Computed values

Q: What does r2SCAN give for IrAsTe [Pmn2_1] (remark: doubtful: the gap is so narrow that the bands may be inverted)?
A: The direction-averaged hole mass mh (harmonic mean) is 0.268 mₑ.

Q: What does sX-LDA give for Cu2SiO3 [Cmc21]?
A: The calculated Eg^dir is 3.250 eV.

Q: What does r2SCAN give for ordered Mg0.5Hg0.5Te [P3m1]?
A: The effective mass of electrons is 0.07 mₑ.

Task: estimate the r2SCAN result for a neutral Sb monovacancy in Ga3As2Sb [P-4m2] (24-site supercell).
Answer: average outward relaxation of the first-neighbor shell around the defect -0.223 angstrom and largest displacement of a host atom 0.952 angstrom

Q: What does r2SCAN give for Nb substituting for Mo in Ta3W2Mo [P3m1] (1 in 6)?
A: The N(E) within ~0.4 eV of EF is 0.755 states/eV per atom.

Task: estimate the optB88-vdW result for the Ru-Rh-Pt-Al compound RuRhPt2Al4 [P4mm].
Answer: N(E) within ~0.4 eV of EF 0.290 states/eV per atom

Task: estimate the HSE06 result for a neutral Co monovacancy (site 3 of 3) in cobalt germanide Co5Ge [Cmmm] (cobalt-rich, 36 atoms/cell) (remark: doubtful: it includes the strain energy of another functional's geometry).
Answer: defect formation enthalpy ΔHf 1.25 eV

Task: estimate the PET-OMat-S (machine-learned potential) result for Nb substituting for Ta in C15 TaV2 [Fd-3m] (1 in 8).
Answer: substitution energy 0.18 eV

Task: estimate the r²SCAN+D3(BJ) result for the barium radium fluoride BaRa3F8 [Pm-3m].
Answer: effective mass of electrons 0.46 mₑ

Task: estimate the HSE06 result for a Mg-for-Mo substitution (15-fold site) in Mo5Si3 (pentamolybdenum trisilicide) [C2/c] (1 out of 20).
Answer: substitution energy 1.03 eV

Q: What does r2SCAN give for a neutral Se monovacancy (3-fold site) in potassium lithium hafnium selenide K2Li2HfSe4 [C2/m] (vs. pure elements, 27 atoms/cell)?
A: The defect formation enthalpy ΔHf is 4.24 eV.

Q: What does HSE06 give for a neutral Mg monovacancy in MgZn2S2Te [P3m1] (54-site supercell) (remark: doubtful: the k-mesh, or the interpolation on it, may be too coarse)?
A: The calculated largest gap near EF is 1.457 eV, the total spin moment ms of the cell is 2 μ_B and the largest local magnetic moment (spin contribution) is 0.156 μ_B.

Q: What does optB88-vdW give for the barium lanthanum ruthenium oxide Ba2LaRuO6 [R-3] (remark: not the ground state)?
A: The calculated electronic gap between occupied and empty levels is 0.137 eV.

Q: What does PET-OMat-S+D3(BJ) (machine-learned potential) give for a Ca-for-Sr substitution in Li-Sr-Bi compound LiSrBi [Pnma] (1 out of 8)?
A: The substitution energy is 0.10 eV.

Q: What does LDA give for Mn4VFeGe2N2 [I422] (remark: doubtful: it includes the strain energy of another functional's geometry)?
A: The E_f is -0.32 eV atom⁻¹.

Task: estimate the r2SCAN result for the titanium nickel carbide Ti4NiC2 [Cmcm].
Answer: unit-cell parameter a 3.082 angstrom, lattice parameter b 10.24 angstrom and unit-cell parameter c 10.96 angstrom

Task: estimate the r2SCAN result for ordered Ta0.5Nb1.5C [Pmc2_1].
Answer: bulk modulus B0 247 GPa

Q: What does sX-LDA give for the (111) facet of rubidium palladium fluoride Rb2PdF6 [Fm-3m] (slab thickness = 9.9 Å)?
A: The calculated energy gap is 5.29 eV.

Task: estimate the r2SCAN result for a neutral Mo monovacancy in Nb-Mo-Ru compound Nb2MoRu [P4/mmm] (32-site supercell).
Answer: average outward relaxation of the first-neighbor shell around the defect -0.043 angstrom and largest displacement of a host atom 0.044 angstrom

Task: estimate the HSE06 result for a Hf-for-Ta substitution in yttrium tantalum germanide YTaGe [I4/mmm] (1 out of 10).
Answer: N(E) within ~0.4 eV of EF 0.691 states/eV per atom

Q: What does PBEsol give for a Si-for-In substitution in ordered LaAg2In0.5Ga1.5 [P-4m2] (1 out of 4)?
A: The N(E) within ~0.4 eV of EF is 0.579 states/eV per atom.

Q: What does r2SCAN give for the (100) facet of La-Cu-Ga compound La2Cu2Ga [Immm] (slab thickness = 4.3 Å)?
A: The E_surf is 1.02 J/m^2.

Task: estimate the HSE06 result for the (11-20) facet of Pb3Sn2Se2Te3 [R3m] (slab thickness = 8.8 Å).
Answer: average nearest-neighbor distance ⟨dNN⟩ 2.896 angstrom, slab thickness between the outermost nuclei 6.950 angstrom and shortest interatomic contact 2.762 angstrom

Q: What does r²SCAN+rVV10 give for a neutral V vacancy (site 1 of 3) in V3RuRh4 [Amm2] (32-atom cell, from the pure elements) (remark: doubtful: the cells may be in different spin or electronic states, so their differences needn't come from the stated change)?
A: The defect formation enthalpy ΔHf is 2.51 eV.